First-principles data

## tetragonal Hf2Ni in I4/mcm, (211) surface plane, ISPIN = 1
r2SCAN+rVV10 results
surface energy per unit area: 2.28 J/m²

## cubic Th4C3O in Pm-3m, (100) surface plane
PBE results
surface energy per unit area: 0.88 J/m²

## cubic CsAcTe2 in Fm-3m, (210) surface plane
r2SCAN+rVV10 results
remark: perhaps lowered by a distortion
surface energy per unit area: 0.43 J/m²

## KIr2P2 in I4/mmm, (001) surface
r2SCAN+rVV10 results
surface energy per unit area: 0.52 J/m²

## La2Ni2Cd in P4/mbm, (110) surface, no spin
r2SCAN+rVV10 results
surface energy per unit area: 1.24 J/m²

## rhombohedral CsPt2Ge in R-3m, (0001) surface plane, alternative termination
PBE results
surface energy per unit area: 0.51 J/m²

## hexagonal LaCu2 in P6/mmm, (10-11) surface plane
PBE results
surface energy per unit area: 0.87 J/m²

## Zr3Al in Pm-3m, (100) surface
PBE results
surface energy per unit area: 1.68 J/m²

## Li2PtGa in F-43m, (111) surface
r2SCAN+rVV10 results
surface energy per unit area: 0.96 J/m²

## CaLaRh2Ge2 in Pmma, (001) surface
r2SCAN results
surface energy per unit area: 0.47 J/m²

## PbSi2O5 in Pmn21, (010) surface
r2SCAN+rVV10 results
surface energy per unit area: 0.33 J/m²

## K2Au in I4/mcm, (110) surface
PBE results
remark: perhaps lowered by a distortion
surface energy per unit area: 0.15 J/m²

## LaRhGe2 in Cmcm, (131) surface
r2SCAN results
surface energy per unit area: 1.06 J/m²

## CsBa3Si4 in P21/m, (001) surface
PBE results
surface energy per unit area: 0.08 J/m²

## Ca3Y8N9H2 in C2/m, (001) surface
r2SCAN+rVV10 results
surface energy per unit area: 0.93 J/m²

## orthorhombic MgPdPt in Cmmm, (100) surface plane
r2SCAN results
surface energy per unit area: 1.65 J/m²

## orthorhombic Pd3AuH2 in Cmmm, (100) surface plane
r2SCAN+rVV10 results
surface energy per unit area: 1.35 J/m²

## rhombohedral Y2Rh3Ge in R-3m, (11-23) surface plane
r2SCAN+rVV10 results
surface energy per unit area: 1.87 J/m²

## tetragonal PbHfO4 in P-421m, (001) surface plane
r2SCAN+rVV10 results
surface energy per unit area: 1.46 J/m²

## tetragonal ZrAsS in P4/nmm, (001) surface plane
r2SCAN+rVV10 results
surface energy per unit area: 0.75 J/m²

## monoclinic AcThB2C2 in C2/m, (11-2) surface plane
r2SCAN results
surface energy per unit area: 0.88 J/m²

## cubic Th3P4 (trithorium tetraphosphide) in I-43d, (211) surface plane
r2SCAN results
remark: may be polar
surface energy per unit area: 1.31 J/m²

## hexagonal BaCuSb in P63/mmc, (11-23) surface plane
r2SCAN+rVV10 results
surface energy per unit area: 0.87 J/m²

## inverse perovskite Sr3SnO, (110) surface plane
PBE results
surface energy per unit area: 0.62 J/m²

## Y2Ge3Cl12 in P-3, (10-12) surface
r2SCAN+D4 results
surface energy per unit area: 0.18 J/m²

## orthorhombic PtBeSi in Pnma, (110) surface plane
r2SCAN results
remark: perhaps lowered by a distortion
surface energy per unit area: 1.00 J/m²

## trigonal CsTi3S6 in P-31m, (2-1-11) surface plane
PBE results
surface energy per unit area: 0.29 J/m²

## tetragonal SrCu2O2 in I41/amd, (001) surface plane
r2SCAN+rVV10 results
surface energy per unit area: 1.22 J/m²

## cubic CaPt in Pm-3m, (110) surface plane
r2SCAN results
surface energy per unit area: 0.88 J/m²

## tetragonal PtPb2 in I4/mcm, (110) surface plane
r2SCAN+rVV10 results
surface energy per unit area: 0.61 J/m²

## orthorhombic Pr2FeCoSi6 in Amm2, (101) surface plane, ISPIN = 1
r2SCAN results
surface energy per unit area: 1.38 J/m²

## tetragonal BaAl2 in P4/nmm, (001) surface plane
r2SCAN results
surface energy per unit area: 0.23 J/m²